We ran DFT (r2SCAN) on Mg2AuGe (P4/mmm) and found that its mean Bader charge (Mg) is 1.60 e, its mean Bader charge (Au) is -1.80 e and its mean Bader charge (Ge) is -1.41 e.

When Ti6CuZn5 (Cmmm) is calculated with DFT (r2SCAN), the mean Bader charge (Ti) is 1.13 e, the mean Bader charge (Cu) is -1.22 e and the mean Bader charge (Zn) is -1.11 e.

When La3Cu2Ga (Cmmm) is calculated with DFT (r2SCAN), the mean Bader charge (La) is 1.19 e, the mean Bader charge (Cu) is -1.18 e and the mean Bader charge (Ga) is -1.22 e.

We ran r2SCAN+U on Li6FeBr6Cl2 (I4/mmm) and found that its mean Bader charge (Li) is 0.91 e, its mean Bader charge (Fe) is 1.24 e, its mean Bader charge (Br) is -0.81 e and its mean Bader charge (Cl) is -0.93 e.

We ran DFT (r2SCAN) on ScMgZrZn (F-43m) and found that its mean Bader charge (Sc) is 1.28 e, its mean Bader charge (Mg) is 1.02 e, its mean Bader charge (Zr) is -0.04 e and its mean Bader charge (Zn) is -2.27 e.

We ran r2SCAN+rVV10 on AgC2O2 (P21/c) and found that its mean Bader charge (Ag) is 0.73 e, its mean Bader charge (C) is 0.86 e and its mean Bader charge (O) is -1.23 e.

When Zr10RhSb5 (I422) is calculated with DFT (r2SCAN), the mean Bader charge (Zr) is 1.03 e, the mean Bader charge (Rh) is -1.98 e and the mean Bader charge (Sb) is -1.67 e.

When Cs3Sc3TiS8 (R-3m) is calculated with r2SCAN+rVV10, the mean Bader charge (Cs) is 0.80 e, the mean Bader charge (Sc) is 1.88 e, the mean Bader charge (Ti) is 1.92 e and the mean Bader charge (S) is -1.25 e.

When PtInGe (R-3m) is calculated with DFT (r2SCAN), the mean Bader charge (Pt) is -1.15 e, the mean Bader charge (In) is 0.68 e and the mean Bader charge (Ge) is 0.48 e.

We ran DFT (r2SCAN) on Sc5IrAu2 (Pbam) and found that its mean Bader charge (Sc) is 1.52 e, its mean Bader charge (Ir) is -2.99 e and its mean Bader charge (Au) is -2.30 e.

We ran DFT (r2SCAN) on YRuRh2C (P4/mmm) and found that its mean Bader charge (Y) is 1.71 e, its mean Bader charge (Ru) is -0.17 e, its mean Bader charge (Rh) is -0.33 e and its mean Bader charge (C) is -0.89 e.

We ran DFT (r2SCAN) on YRh2PdGa4 (R-3m) and found that its mean Bader charge (Y) is 1.67 e, its mean Bader charge (Rh) is -0.90 e, its mean Bader charge (Pd) is -0.52 e and its mean Bader charge (Ga) is 0.17 e.

We ran DFT (r2SCAN) on Ni2PtCu2Ga2 (C2/m) and found that its mean Bader charge (Ni) is -0.11 e, its mean Bader charge (Pt) is -0.97 e, its mean Bader charge (Cu) is 0.07 e and its mean Bader charge (Ga) is 0.53 e.

We ran DFT (r2SCAN) on Sc3CrGa3Ge2 (P-62m) and found that its mean Bader charge (Sc) is 1.49 e, its mean Bader charge (Cr) is -0.04 e, its mean Bader charge (Ga) is -0.48 e and its mean Bader charge (Ge) is -1.50 e.

We ran r2SCAN+rVV10 on Sn5TeSe4 (C2/m) and found that its mean Bader charge (Sn) is 0.87 e, its mean Bader charge (Te) is -0.70 e and its mean Bader charge (Se) is -0.91 e.

We ran DFT (r2SCAN) on Co6IrPt (P-6m2) and found that its mean Bader charge (Co) is 0.28 e, its mean Bader charge (Ir) is -0.82 e and its mean Bader charge (Pt) is -0.87 e.